Simulation summary

Q: What does DFT (r2SCAN) give for a 2D sheet of Cl₃HMn?
A: The maximum site-projected spin moment is 4.553 μ_B.

Q: What does DFT-PBEsol give for an Al₃Ni₂Pd(101) slab (P4/mmm, #123) (8.3 Å film)?
A: The surface energy γ is 2.21 J/m2.

Q: What does PET-OMAD-S (machine-learned potential) give for an Ag₈Au(100) slab (I4/mmm, #139) (8.6 Å film)?
A: The surface energy γ is 1.22 J/m2.

Q: What does hybrid DFT (HSE06) give for a neutral Sn interstitial in PdAg5Sn2 (P3m1) (32-atom cell, from the pure elements) (remark: doubtful: it includes the strain energy of another functional's geometry)?
A: The formation energy is 3.41 eV.